{"formula": "3C-SiC", "sg": "F-43m", "case": "Mn atom occupying a Si lattice site (MnSi), defect conc. 1E20/cm3, q = +1, 2 unpaired e⁻, excl. free-carrier scattering", "xc": "PBEsol (partly with r2SCAN force constants) + T-matrix and Boltzmann transport", "remark": "the same calculation in r2SCAN missed its lab check on dopants that give free carriers; the defect's scattering is probably a little low; leaves out scattering by the defect's spin or reorientation; from a small supercell, whose images affect the defect strongly", "average rate of phonon scattering by defects at 2 THz from bond-stiffness changes alone [ns⁻¹]": 0.081, "average rate of phonon scattering by defects at 3 THz from bond-stiffness changes alone [ns⁻¹]": 0.43, "average rate of phonon scattering by defects at 4 THz from bond-stiffness changes alone [ns⁻¹]": 1.4, "average rate of phonon scattering by defects at 6 THz from bond-stiffness changes alone [ns⁻¹]": 7.2, "average rate of phonon scattering by defects at 8 THz from bond-stiffness changes alone [ns⁻¹]": 42, "average rate of phonon scattering by defects at 12 THz from bond-stiffness changes alone [ns⁻¹]": 46}
{"formula": "CH3-functionalized a-SiO2 with 4.1 Si-CH3 sites per nm²", "case": "O atom (in C5H8O2; bonded to H and C) of reacted acetylacetone (enol) (turned into C6H11O2 (with CH3 from the slab, on Si)), adsorbed at a surface density of 0.69 × 10¹⁴ per cm²", "xc": "r2SCAN ΔSCF on r2SCAN+rVV10 geometries", "remark": "not checked against measurements; one small patch, and a learned potential made the glass; other products may be lower", "core-level O 1s binding-energy shift (relative to O bonded to H and C in gaseous Hacac) [eV]": -1.15, "initial-state part of the O 1s shift (relative to O bonded to H and C in gaseous Hacac) [eV]": -1.02, "final-state (screening) part of the O 1s shift (relative to O bonded to H and C in gaseous Hacac) [eV]": -0.13}
{"formula": "Ar–Y pair (neutral atoms, isolated)", "case": "lowest-energy state found, with respect to the isolated atoms", "xc": "scalar-relativistic ωB97M-V", "remark": "not checked against measurements", "pair potential V(r) at r = 0.6 Å [eV]": 756.4, "pair potential V(r) at r = 0.7 Å [eV]": 477.1, "pair potential V(r) at r = 0.8 Å [eV]": 312.6, "pair potential V(r) at r = 0.9 Å [eV]": 206.8, "pair potential V(r) at r = 1 Å [eV]": 138.0, "pair potential V(r) at r = 1.1 Å [eV]": 94.20}
{"formula": "amorphous hydrogenated silicon carbonitride (a-SiCN:H) containing 39 at.% hydrogen (Si36N22C28H54 model)", "case": "reaction Si-N + H2S → Si-SH + H-N of one molecule with one Si-N bond, at one 1.79 Å bond picked for a low product, with the attacked Si bonded to 4 N, and the leaving N to 3 Si at angles of 112° and 127° to the bond, at the transition state", "xc": "r2SCAN+rVV10", "remark": "the glass is a bond-switching model", "Bader effective charge of the Si being attacked [e]": 3.03, "Bader charge on the leaving N atom [e]": -2.17, "Bader charge q of the S from the incoming molecule [e]": -0.46, "Bader charge on the transferred H atom [e]": 0.35}
{"formula": "(2×1)-reconstructed Si(100) surface with each dimer capped by one OH and one H and all OH on the same side of the row", "case": "band of the O-H stretch of hydrogen-bonded OH bonded to Si (one mode per cell) at the reacting site after the step O-H* + Hf(NEtMe)4 → O-Hf(NEtMe)3* + HNEtMe, in-plane cell area of 1.2 nm²", "xc": "rev-vdW-DF2", "remark": "the product may have lower forms", "⟨d⟩ of the stretching bonds [Å]": 1.007}
{"formula": "HfO2/SiO2 on Si(001)", "case": "O atom (bonded to 2 Si at 1.62 Å with an angle of 147°; 3.4 Å from the defect's centre; 2.5 Å into the amorphous SiO2 from the Si/SiO2 interface at the channel's upper face) at a Si dangling bond (backed by two Si and one O) with added CH3 (charge 0; 0.2 Å into the amorphous SiO2 from the Si/SiO2 interface at the channel's upper face) in a stack", "xc": "r2SCAN ΔSCF on HSE06 geometries", "remark": "atoms' shifts narrowly missed their lab check; one small model of the interface", "O 1s core-level shift relative to the mean binding energy inside the defect-free amorphous SiO2 on the channel's upper face [eV]": 0.00}
{"formula": "InGaZnO4 (indium gallium zinc oxide)", "sg": "P2/m", "case": "vacancy–N defect pair (VIn–NO), Ga/Zn row ordering, q = 0, S = 1, In site (6 O neighbors, mean distance 2.19 Å) and O site (1 Ga + 3 In neighbors, mean distance 2.15 Å), near-C1 symmetry", "xc": "HSE06 hybrid DFT", "total gallium spin population [electrons]": 0.00, "total indium spin population [electrons]": 0.08, "total nitrogen spin population [electrons]": 0.86, "total oxygen spin population [electrons]": 1.00, "total zinc spin population [electrons]": 0.05}
{"formula": "amorphous In-Ga-Zn oxide (In:Ga:Zn = 3:1:1)", "case": "In atom (neighbours O at 2.02, 2.03, 2.09 and 2.16 Å; nearest metal In at 3.23 Å; 2.1 Å from the defect) at an O vacancy (charge +2; the missing O was bonded to 3 In; nearest metals In at 2.1 Å, In at 2.2 Å, In at 2.3 Å, In at 3.2 Å and In at 3.3 Å)", "xc": "r2SCAN meta-GGA", "remark": "not checked against measurements; a learned potential made the glass; without the cell's charged background, about 0.2 eV higher per unit of positive charge; with the core hole its sign may differ", "initial-state ΔBE(In 1s) vs. the In mean in the defect-free film [eV]": 0.51, "In 1s BE shift (initial state only, same atom, defective minus pristine) [eV]": 0.83}
{"formula": "bare (110)-oriented molybdenum surface", "case": "N atom (bonded to 3 Si, and to Mo of the surface) of intact adsorbed trisilylamine, adsorbed at a surface density of 0.89 × 10¹⁴ per cm²", "xc": "r2SCAN on r2SCAN+rVV10 geometries", "remark": "partly dissociated, with a bond stretched by over 18%; at best metastable, as a reacted form is lower", "Bader charge on N in the ground state [e]": -2.19, "Bader charge on core-ionised N, counting the hole's positive charge [e]": -1.73, "gain in QTAIM electron population of the adsorbate due to the core hole (exaggerates the charge transfer)": 0.91}
{"formula": "gas-phase dissociative electron attachment e⁻ + AlMe2(NMe2) → AlMe2 + NMe2⁻", "xc": "B2GP-PLYP-D3(BJ)//ωB97X-D3(BJ)", "remark": "not checked against measurements", "thermochemical reaction threshold ΔE(0 K) [eV]": 3.61}
{"formula": "monoclinic (P21/c) ZrO2 with Ge on 6.25% of the cation sites", "case": "clamped to the polar phase's (001) plane at +2% biaxial strain, in its own lowest orientation, one quasi-random Zr30Ge2O64 cell", "xc": "r2SCAN+rVV10", "density [g cm⁻³]": 5.772, "effective frequency of the polar phonons [1/cm]": 340}
{"formula": "hexagonal wurtzite AlN having Zn on 18.8% of its cation sites and compensating vacancies on 6.25% of its N sites", "case": "fully relaxed, single Al39Zn9N45 SQS, single domain", "xc": "r2SCAN meta-GGA", "remark": "not checked against measurements", "elastic modulus C11 [GPa]": 320, "elastic modulus C12 [GPa]": 120, "elastic modulus C13 [GPa]": 98, "elastic modulus C33 [GPa]": 305, "elastic modulus C44 [GPa]": 94}
{"formula": "HfZrO4 (hafnium zirconium oxide)", "sg": "Pc", "case": "O–Si defect pair (O_i–Si_Hf), polar orthorhombic phase, Hf and Zr in alternate (001) planes, charge 0, atom: O with 1 O at 1.44 Å, 1 Si at 1.74 Å and 1 Zr at 2.80 Å, part of the defect", "xc": "r2SCAN meta-GGA", "ground-state Bader charge of O [e]": -0.80}
{"formula": "amorphous Si3N4 with surface densities of 4.3 NH2 and 4.3 NH per nm²", "case": "reaction N-H* + MoF6 → N-MoF5* + HF at a full inhibitor layer of acetic acid (bound by AcOH + NH2* → C2H3O2* + NH3; 4.3 per nm²), less one molecule per cell,, 10 Pa gas pressure, 1.16 nm² cell", "xc": "transition-state theory on HSE06-D3(BJ)//r2SCAN+rVV10", "remark": "not checked against measurements; its edge-sharing tetrahedra may be unusually reactive; one patch of a glass that a learned potential made; the slab has a lower form; with estimated vibrations", "log10(net TOF / s⁻¹) at 250 °C, without competing reactions": -5.0, "log10(net TOF / s⁻¹) at 400 °C, without competing reactions": -4.0, "log10(net TOF / s⁻¹) at 550 °C, without competing reactions": -3.2}
{"formula": "splitting of surface-bound TiCl into adsorbed titanium and chlorine atoms on Al-terminated Al3Ti(110)", "xc": "harmonic transition-state theory on rev-vdW-DF2", "remark": "this method missed its lab check on barriers", "lg(k_fwd/s⁻¹) at 200 °C": 1.9, "lg(k_fwd/s⁻¹) at 300 °C": 3.7, "lg(k_fwd/s⁻¹) at 400 °C": 5.0, "log10 of the reverse rate coefficient in s⁻¹ per surface site at 300 °C, for unit coverages of the reacting species": 12.0}
{"formula": "regular Si-N bond near the interface of Si2N2O on Si(001)", "case": "2.2 Å into the amorphous Si2N2O from interface 1, total charge 0, reaction: Si-N + H2 → Si-H + H-N", "xc": "r2SCAN+rVV10", "remark": "one path at one site in one model; not checked against measurements", "activation energy of the forward reaction [eV]": 0.84, "energy of the transition state relative to the final state [eV]": 1.67, "E_FS − E_IS [eV]": -0.82}